Calculated properties

elementary step CH3C(CH)N* + * → CH3C(C)N* + H* on Co(0001)
functional: rev-vdW-DF2
remark: this method missed its lab check
forward activation barrier from the adsorbed reactant: 0.63 eV

V_O defect in the interface region of a-HfO2 on a-InGaZnO4, 1.5 Å into the amorphous HfO2 from interface 2, total charge 0, reaction: the O vacancy + H2 → 2 H on its cations
functional: r²SCAN+rVV10 + transition-state theory with a kT/h prefactor
remark: one path at one site in one model; not checked against measurements
log10 of the backward rate constant in s⁻¹, including ZPE correction, at 125 °C: 0.5
log10 of the backward rate constant in s⁻¹, including ZPE correction, at 400 °C: 5.8

a shorted capacitor of tetragonal (P4mm) PbTiO3 (001) between TiN(001) electrodes, 16 cation planes thick, ending in TiO2 below and PbO above, rock-salt TiN strained to fit the film, abrupt single-domain model, at the bottom electrode
functional: PBEsol on r²SCAN+rVV10 geometries
remark: the same calculation in r2SCAN+rVV10 missed its lab check; the electrode is strained by up to 8.1%; sensitive to the k-mesh; carriers spilled into the film in r2SCAN+rVV10, so barriers and fields reflect a pinned band edge, not the interface; includes any change in the interface's bonding
electron barrier change ΔΦ_n upon polarization switching (away from the electrode minus toward it): 0.29 eV

hydrolysis of the Si–O bond in the SiO2 cluster model Si(OH)2F-OSiH3 by H2O in aqueous solution, alt. to lowest path found, associative mechanism, pure H₂O, 3 additional explicit H₂O
functional: DLPNO-CCSD(T)/CBS//B3LYP-D4 plus ωB97M-V/SMD solvation
remark: this method missed its lab check
effective activation Gibbs energy at 25 °C (maximum rise above the lowest preceding minimum, reactants included): 74.8 kJ/mol

gas-phase dissociative electron attachment e⁻ + Ge(OEt) → Ge + OEt⁻
functional: B2GP-PLYP-D3(BJ)//ωB97X-D3(BJ)
remark: not checked against measurements; an atom's spin-orbit lowering may be too small
thermodynamic threshold energy at 0 K: 2.14 eV

dissociative electron attachment to gas-phase TaOBr yielding TaO⁻ + Br
functional: PBE0-D3(BJ)//ωB97X-D3(BJ)
remark: not checked against measurements; a ground state's spin is unsure
thermodynamic threshold energy at 0 K: 2.95 eV

subsurface interstitial B under the Al(111) surface, 2.0 B atoms/nm², most stable site 2.15 to 4.3 Å deep
functional: rev-vdW-DF2
B vibrational frequency (lowest of three modes, frozen lattice): 517 cm^-1
ν_mid(B) (middle of 3 modes, fixed host): 519 cm^-1
highest of the three vibrational frequencies of B (host atoms fixed): 529 cm^-1

bare Mo(110) surface, reaction Mo(CO)6 → Mo(CO)5* + CO* at a full inhibitor layer of butanal (bound by butanal → C4H7O* + ½ H2; 5.9 per nm²), 10 Pa gas pressure, 1.54 nm² cell
functional: transition-state theory on optB88-vdW//r²SCAN+rVV10
remark: not checked against measurements; from a constrained structure, not a true saddle; with estimated vibrations
log10 of the forward rate constant from the adsorbed state (s⁻¹) at 250 °C: -36.9

S at the Σ7 (21-30) symmetric tilt boundary about [0001] in hcp Ru, dopant on Ru site, 3.28 dopant atoms/nm²
functional: PBEsol + Landauer transport
remark: the same calculation in r2SCAN missed its lab check on pure metals' clean boundaries; the solute changed the boundary's structure; may not be converged
increase in resistance-area product over the clean boundary: 0.229 fΩ m²
RA: 0.808 fΩ m²
average probability of electron reflection: 54.1 %
Landauer conductance divided by cross-sectional area: 0.6691 ×10¹⁵ S/m²

reaction Rh(C2H4)2(acac)(g) + 43/2 O3(g) → Rh(s) + 7 CO2(g) + 2 CO(g) + 43/2 O2(g) + 15/2 H2O(g), acac: acetylacetonate
functional: RPBE//rev-vdW-DF2
remark: this method missed its lab check, putting depositions too far uphill
electronic contribution to the reaction energy: -74.28 eV
Gibbs free energy of reaction at 200 °C and 1 bar partial pressure of each gas: -84.86 eV
Gibbs free energy of reaction at 300 °C and 1 bar partial pressure of each gas: -87.11 eV
Gibbs free energy of reaction at 400 °C and 1 bar partial pressure of each gas: -89.30 eV

alpha-aluminum oxide (R-3c), N at the O position neighboring F at the O position, C1 geometry, q = 0
functional: r2SCAN meta-GGA
average distance between the defect N atom and 4 neighboring Al atoms: 1.860 Å
average distance between the defect F atom and 2 neighboring Al atoms: 1.891 Å
total spin magnetic moment: 0 μB

gas-phase reaction TeMe(OiPr) → TeMe + OiPr
functional: ωB97M(2)//PBE0-D3(BJ)
remark: not checked against measurements; spin-orbit coupling is treated only roughly
enthalpy of bond dissociation at 298 K: 225.2 kJ/mol